DFT results

Q: What does DFT (PBE) give for RbCd3HgAs3 [Pmm2, orthorhombic]?
A: The calculated electronic band gap is 0.00 eV.

Q: What does WC give for tetragonal zirconium dioxide?
A: The calculated electronic band gap is 4.03 eV.
Experimentally, it has a band gap of 5.8 eV (tetragonal).

Q: What does DFT (PBE) give for Y2Sc2InN5 [C2/m, monoclinic]?
A: The calculated electronic band gap is 0.76 eV.

Task: estimate the HSE06@PBE result for Na2LiGa3S3Se3 [P31m, trigonal].
Answer: calculated electronic band gap 1.69 eV